alpha-Al2O3 (R-3c), Cl on O's site / DFT (r2SCAN) / number of unpaired electrons in the +1 charge state 0.0 / number of unpaired electrons in the 0 charge state 1
N dangling bond (backed by three Ga) with added H near the interface of Al2SiO5 on GaN(0001), 1.2 Å into the GaN from its (000-1) nitrogen-face interface with Al2SiO5 (interface 2) / HISS (remark: one site in one model; a lower structure may be missing; not checked against measurements) / ΔE_rxn for passivation at EF = (EC + EV)/2 of GaN (molecular H2 reservoir, negative = exothermic) -2.40 eV
N–Ga pair (neutral atoms, isolated), lowest electronic state found, classical scattering, repulsive part of the potential, vs. center-of-mass energy / scalar-relativistic ωB97M-V (remark: not checked against measurements) / σm at 100 eV 2.19 Å² / σm at 300 eV 1.23 Å² / σm at 1000 eV 0.591 Å² / σm at 3000 eV 0.258 Å²
fcc Ir(110) roughened by a half-monolayer strip of its own atoms between two straight steps, terrace width of about 15.4 Å, 84 Å² surface unit cell / DFT (r2SCAN) (remark: not checked against measurements) / fraction of reflected electrons with conserved in-plane wavevector 0.46 / interband reflection probability of electrons 0.35
splitting of TaO(OH)2-OTaO(OH)2 (model cluster for Ta2O5) at its Ta–O bond by aqueous HF with two etchant molecules taking part, with 3 extra waters treated explicitly, 1 mol L⁻¹ preassembled etchant, metal first coordinates the incoming group / LC-ωPBE-D3(BJ)/SMD//B3LYP-D4 (remark: this method missed its lab check; the metal has fewer neighbors than in many solids, so may react far more easily than its film; the metal may hold too few waters; ωB97M-V's barriers on metals are below measured ones; forms with a further bridge, which can be much lower, were left out) / largest free energy barrier at 25 °C measured from the reactants or any preceding minimum 73.6 kJ/mol / log10 of the per-bond transition state theory rate in s⁻¹ at 25 °C with 1 M preformed etchant complex -0.1
Mo(cyclo-CCHCHCHCH)(CH2CHCH2)(CO)2* → Mo(CH2CHCH2)(CO)2* + cyclo-CCHCHCHCH* on Mo(111) / harmonic transition-state theory on optB88-vdW//rev-vdW-DF2 (remark: the same calculation in rev-vdW-DF2 missed its lab check on barriers; the saddle has no imaginary mode on a rigid slab; the barrier may be far too high, as the path may not begin at the reactant's lowest pose) / log10 of the forward rate constant in s⁻¹ at 200 °C 9.1 / log10 of the forward rate constant in s⁻¹ at 300 °C 9.7 / log10 of the forward rate constant in s⁻¹ at 400 °C 10.2 / log10 of the site-normalized backward rate constant in s⁻¹ at unit coverages, 300 °C 2.1
a-InGaZnO (In:Ga:Zn = 2:1:1), O vacancy (charge +1; the missing O was bonded to 1 In, 1 Ga and 1 Zn; nearest metals Ga at 1.6 Å, In at 2.3 Å, Zn at 2.6 Å, Ga at 3.4 Å and Zn at 3.5 Å) / HSE06 on r²SCAN geometries (remark: not checked against measurements; a learned potential made the glass; this form is never the stable one in HSE06) / rms EPR linewidth ΔB_rms (whole pattern, In, Ga and H hyperfine structure) 79.8 mT / rms EPR linewidth ΔB_rms (whole pattern, In, Ga and H hyperfine structure, top-contributing nucleus left out) 27.6 mT / effective fraction of the ~170-atom cell over which the spin is delocalised (participation ratio) 0.032
*AlBr2I → *AlBrI + *Br on the Al/Sc-terminated Al3Sc(111) facet / harmonic transition-state theory on r²SCAN+rVV10//rev-vdW-DF2 (remark: the same calculation in rev-vdW-DF2 missed its lab check on barriers) / log10 of the forward rate constant in s⁻¹ at 200 °C 9.2 / log10 of the forward rate constant in s⁻¹ at 300 °C 9.8 / log10 of the forward rate constant in s⁻¹ at 400 °C 10.2 / log10 of the site-normalized backward rate constant in s⁻¹ at unit coverages, 300 °C 8.8 / log10 of the reaction probability per gas-surface collision at 300 °C 0.0